Crystal & Symmetry & Case & Functional & Remark & Result \\
\hline
SrTiO3 in the perovskite structure with 1 La and 1 Al substituting for Sr and Ti, respectively, per 4 f.u. & - & lowest-energy configuration found, (001) film under 0% biaxial strain, space group P1 & r²SCAN+rVV10 & not checked against measurements; for one orientation of the dopants & strain energy relative to the unstrained cell 1.4 meV per formula unit; average in-plane stress (tensile positive) 1.1 GPa \\
the reaction Al(N(CH3)2)2* + TiI4* → Al(N(CH3)2)2I* + TiI3* on Al-terminated Al3Ti(110) & - & - & harmonic transition-state theory on rev-vdW-DF2 & this method missed its lab check on barriers; the saddle is only one stage's, and another may be higher; DFT didn't follow the whole path & log10 k_fwd (s⁻¹ per site, unit coverages) at 200 °C 10.0; log10 k_fwd (s⁻¹ per site, unit coverages) at 300 °C 10.3; log10 k_fwd (s⁻¹ per site, unit coverages) at 400 °C 10.5; log10(k_rev/s⁻¹) at 300 °C, per site at unit coverages 8.6 \\
W(110) (clean surface) & - & reaction Mo(CO)6 → Mo(CO)5* + CO* at a full inhibitor layer of 1-hexyne (bound by BuCCH → C6H9* + ½ H2; 5.4 per nm²), less one molecule per cell,, 1.48 nm² supercell, gas pressure 10 Pa & transition-state theory on rev-vdW-DF2//r²SCAN+rVV10 & not checked against measurements; a structure isn't fully relaxed; an upper limit; from a constrained structure, not a true saddle; its electronic state is in doubt; other bonds change too; the final products' energy is unknown; the top may be a constrained point on the way into the layer; the true top may be higher; with estimated vibrations & log10 of the site-normalized net reaction rate in s⁻¹ at 150 °C, with competing channels neglected -23.1; log10 of the site-normalized net reaction rate in s⁻¹ at 250 °C, with competing channels neglected -19.2; log10 of the site-normalized net reaction rate in s⁻¹ at 350 °C, with competing channels neglected -16.5 \\
R3m-structured InGaZnO4 with 7.7×10²⁰ Sb atoms per cubic centimeter in place of 6.25% of its In atoms & - & layered Ga/Zn ordering, periodically repeated neutral impurities, r2SCAN lattice of the pure host crystal, spin-orbit coupling not included & r²SCAN & not checked against measurements & VBM shift upon doping, with host-core alignment -0.005 eV; unfolded spectral weight of the valence band maximum 99 %; Sb-projected weight of the valence-band edge 0.0 % \\
TiTaN2 & I41/amd & Cu migration by the vacancy mechanism, an ordered alloy, on N's site, paired with a vacancy of N & optB86b-vdW on r²SCAN geometries & the same calculation in r2SCAN missed its lab check; diffusion in real samples may be far faster & activation energy for diffusion including the vacancy formation energy relative to N2 4.54 eV \\
the gas-phase reaction Zn(OiPr)2 + NH3 → Zn(NH2)(OiPr) + iPrOH & - & - & ωB97M(2)//PBE0-D3(BJ) & not checked against measurements; the saddle lies below the separated products; the reactants first form a complex; the barrier from the reactants' complex may be much higher & H_TS − ΣH(separated reactants) at 298 K, one step -0.3 kJ mol⁻¹ \\
Ti + Bi system (two neutral atoms in free space) & - & lowest electronic state identified & scalar-relativistic r²SCAN & - & HOMO eigenvalue at an interatomic distance of 2.2 Å -4.26 eV; HOMO eigenvalue at an interatomic distance of 2.4 Å -4.21 eV \\
a shorted capacitor of polar (Pca21) Hf0.5Zr0.5O2 (111) between Ru(0001) electrodes & - & 6 cation planes thick, ordered alloy, hcp Ru strained to fit the film, abrupt single-domain model, polarization counted from cubic fluorite, with 1/2 O removed and 1/2 F added for each outermost cation at its top interface & TASK on r²SCAN+rVV10 geometries & not checked against measurements; such voltages were far off in lab checks, mostly with the wrong sign & built-in potential difference at zero D field (electron SBH, top minus bottom) -0.17 V \\
B-O bond-breaking reaction in wet etching of borosilicate glass (modeled as a B(OH)2-OSi(OH)3 cluster) by aqueous H3PO4 & - & extra explicit waters: 2, etchant: 1 M, mechanism: associative & ωB97M-V/SMD//B3LYP-D4 & this method missed its lab check & ΔE_el(separated reactants → product complex) -35.2 kJ mol⁻¹ \\
Si3N4 in the amorphous state & - & reaction Si-N + H2S → Si-SH + H-N of one molecule with one Si-N bond, one typical bond, r = 1.65 Å, θ(Si–N–Si) = 129°, nearest neighbors of attacked Si: 4 N, of leaving N: 2 Si & rev-vdW-DF2 on r²SCAN+rVV10 geometries & the same calculation in r2SCAN+rVV10 missed its lab check on reaction energies; a learned potential made the glass; other bonds change too; the attacked bond doesn't fully break & energy of the product minus that of the free molecule plus the empty glass 2.43 eV \\
β-ZrF4(100) slab & - & ligand transfer F* + HI → I* + HF, which hands I to a top Zr atom (originally bonded to 6 F), 1.54 nm² surface cell & r²SCAN+rVV10 & not checked against measurements & energy of adsorption before the reaction step (negative if bound) -0.61 eV; net reaction energy including product desorption, relative to the separated reactants 0.37 eV; energy of the adsorbed products relative to the separated reactants, before desorption -0.17 eV; desorption energy of the volatile product 0.54 eV \\
aqueous equilibrium [Ca(OH)(H2O)6]⁺ + H2O ⇌ [Ca(OH)2(H2O)6] + H⁺ & - & - & ωB97M-V/SMD//B3LYP-D4 with no outer waters and a literature proton hydration energy & this method missed its lab check; the method's mean absolute error on like measurements is 4.1 log units & −log₁₀ K_a (T = 25 °C) 15.9; standard molar Gibbs energy of reaction at 25 °C 90.7 kJ mol⁻¹ \\
oxygen vacancy (V_O) close to the interface between amorphous Al2O3 and amorphous InGaZn4O7 & - & 1.0 Å into the amorphous InGaZn4O7 from interface 1, total charge +2, reaction: H in the O vacancy + H on a nearby anion → the vacancy + H2 & HISS + transition-state theory with a kT/h prefactor & one path at one site in one model; not checked against measurements & order of magnitude, log10(k/s⁻¹), of the forward rate with zero-point vibrational energy correction at 125 °C 1.9; order of magnitude, log10(k/s⁻¹), of the forward rate with zero-point vibrational energy correction at 400 °C 6.6; log10(k_reverse [s⁻¹]) at 125 °C, incl. ZPE 4.1; log10(k_reverse [s⁻¹]) at 400 °C, incl. ZPE 7.9 \\
first transition state in the aqueous cleavage of the Si-N bond of Si(NHSiH3)(NH2)2-NHSiH3 (a cluster model of silicon nitride) by HF with H3O⁺ & - & 3 further explicit waters, etchant at 1 mol/L, its parts already together, associative path; at this point: Si-F forms & B3LYP-D4/C-PCM & - & length of the Si–N bond to the leaving group 1.704 Å; imaginary frequency magnitude 101 cm-1; interatomic distance r(Si-F) for the developing bond 2.489 Å; angle between the forming bond and the leaving-group bond 176 ° \\
wurtzite Al0.83Sc0.17N with O on 6.25% of the anion sites and compensating vacancies on 2.08% of the cation sites & - & stress-free, one quasi-random Al39Sc8N45O3 cell & DFT-LDA & not checked against measurements & a 3.165 Å; c 4.932 Å \\
wurtzite AlN with 33.3% Nd on the cation sublattice & - & zero stress, one Al32Nd16N48 special quasirandom structure (SQS) & HSE & the same calculation in r2SCAN+rVV10 missed its lab check & ordinary component of the high-frequency dielectric tensor, E ⊥ c 5.44; out-of-plane optical dielectric constant (parallel to c) 5.45 \\
cubic Cu & Fm-3m & Cu vacancy hopping, host-atom diffusion & r²SCAN & - & ground-state relaxation volume -3.7 Å^3; relaxation volume at the saddle point -2.0 Å^3 \\
a-InGaZnO (In:Ga:Zn = 4:2:3) & - & O atom (bonded to 3 In at 1.97 to 2.16 Å), non-defective cell, melt-quench realization 5 & LAK on r²SCAN geometries & such values missed their lab check; a learned potential made the glass & ¹⁷O QCC (C_Q) -3.71 MHz \\
wurtzite AlN with Lu on 50% of the cation sites & - & stress-free, one quasi-random Al24Lu24N48 cell, lowest unconstrained path found for polarization reversal in 48 formula units & r²SCAN+rVV10 & not checked against measurements & ferroelectric switching energy barrier 43.7 meV per formula unit \\
hexagonal Os & P6_3/mmc & free-standing [0001] NW (diameter 1 nm), 24-atom repeat unit, axial transport at 300 K & RPBE on rescaled r²SCAN geometries & not checked against measurements; functionals differ widely on its moments & ballistic-limit conductance (chemical potential shift Δμ = -0.2 eV) 7.87 G₀; ballistic-limit conductance (chemical potential shift Δμ = -0.1 eV) 10.3 G₀; ballistic-limit conductance (chemical potential shift Δμ = +0.1 eV) 13.0 G₀; ballistic-limit conductance (chemical potential shift Δμ = +0.2 eV) 12.9 G₀ \\
AlN & - & C-Si pair (C_N–Si_Al), lowest formation energy configuration for each q & HSE & the pair may not be bound; not checked against measurements & (1+/2+) CTL above the VBM 0.05 eV; pressure coefficient of ε(+2/+1) − E_V -11 meV/GPa; pressure coefficient of E_C − ε(+2/+1) 54 meV/GPa \\
CH3NC on CsCl-structured RuSi(110), mixed Ru/Si termination & - & - & RPBE//rev-vdW-DF2 & the same calculation in rev-vdW-DF2 missed its lab check & energy of formation from CH4(g), NH3(g) and H2(g) 3.17 eV \\
gaseous RhH(CO)⁺ & - & doublet, cation of: carbonylhydridorhodium & ωB97X-D3(BJ) & - & Hirshfeld charge on Rh 0.75 e; Hirshfeld charge on H 0.04 e; Hirshfeld (stockholder) charge of bound CO 0.21 e; unpaired spin population on rhodium from Hirshfeld analysis 0.98; unpaired spin population on hydrogen from Hirshfeld analysis -0.01; Hirshfeld ρ_s(CO ligand) 0.03 \\
one nitrogen atom per cell adsorbed on Si-terminated fluorite CoSi2(100) & - & simulation cell covering 113 Å² of surface & r²SCAN & not checked against measurements; the bare face reconstructs in this cell; includes a change of the whole surface's reconstruction & fraction of reflected electrons with conserved in-plane wavevector 0.61; fraction of electron reflection that is interband 0.30 \\
Ti(0001) under 1.5% of biaxial compression & - & - & GGA-PBEsol & the program warned about an electronic state & ε_d (surface-layer Ti, E_F = 0) 1.08 eV \\
amorphous InGaZnO4 of low density (5.53 g/cm³) & - & O atom (bonded to 2 In, 1 Ga and 1 Zn at 1.92 to 2.31 Å), defect-free, quenched sample 2 & HSE06 on r²SCAN geometries & such values missed their lab check; a learned potential made the glass & ¹⁷O QCC (C_Q) 4.23 MHz \\
Co + Ta system (two neutral atoms in free space) & - & unrestricted formalism, lowest electronic state obtained & scalar-relativistic ωB97M-V & unlike r2SCAN's & N_α − N_β at R = 0.7 Å 2; N_α − N_β at R = 1.2 Å 2 \\
reaction Al(acac)(CH3)2* → Al(CH3)2* + acac* on Al-terminated RuAl(100) & - & acac: acetylacetonate & optB88-vdW//rev-vdW-DF2 & the same calculation in rev-vdW-DF2 missed its lab check; DFT didn't follow the whole path & activation energy (E_a) relative to the adsorbed reactant state 2.15 eV; E_a,app (from the gas-phase reactant) -0.68 eV \\
a-Ta2O5 (4.7 OH/nm²) & - & reaction [C4H9S]* + Ru(tmm)(CO)3 → [C4H9S]Ru(tmm)(CO)2* + CO (Ru(tmm)(CO)3 = tricarbonyl(trimethylenemethane)ruthenium) at a full inhibitor layer of butanethiol (bound by BuSH + OH* → C4H9S* + H2O; 3.1 per nm²), 1.27 nm² supercell, gas pressure 10 Pa & transition-state theory on rev-vdW-DF2//r²SCAN+rVV10 & not checked against measurements; an unconfirmed saddle; one patch of a glass that a learned potential made; the slab has a lower form; with estimated vibrations & log k (base 10, k in s⁻¹) for the surface reaction from the adsorbed state at 250 °C -6.0 \\
aqueous cleavage of the Si-O bond of Si(OH)2-O in the ring Si(OH)2O(SiH2O)2 (a cluster model of strained SiO2) by F⁻ & - & extra explicit waters: 3, etchant: 1 M, mechanism: associative & B3LYP-D4/C-PCM & this method missed its lab check & increase in Gibbs energy at 25 °C across the pair of points setting the barrier in ωB97M-V 52.1 kJ mol⁻¹ \\
cubic Rh & Fm-3m & isotropic in-plane tensile strain, (110) orientation, out-of-plane lattice spacing optimized & r²SCAN & run without spin, though a magnetic state lies lower at the highest stress; past the first instability in r2SCAN & in-plane normal stress component parallel to [001] at the stress maximum (positive if tensile) 36.7 GPa; in-plane normal stress component orthogonal to [001] at the stress maximum (positive if tensile) 37.7 GPa; min. Rh-Rh distance at max. stress (neighbors defined at zero strain) 2.52 Å; longest Rh–Rh bond length at peak stress (bonds as defined in the unstrained crystal) 3.06 Å \\
Sc + Kr system (two neutral atoms in free space) & - & pair energy minus the sum of the isolated-atom energies, lowest state found & scalar-relativistic ωB97M-V & not checked against measurements & potential energy of interaction with the atoms 2 Å apart 3.850 eV; potential energy of interaction with the atoms 2.2 Å apart 1.949 eV; potential energy of interaction with the atoms 2.4 Å apart 1.039 eV; potential energy of interaction with the atoms 2.6 Å apart 0.605 eV; potential energy of interaction with the atoms 2.8 Å apart 0.381 eV; potential energy of interaction with the atoms 3 Å apart 0.247 eV \\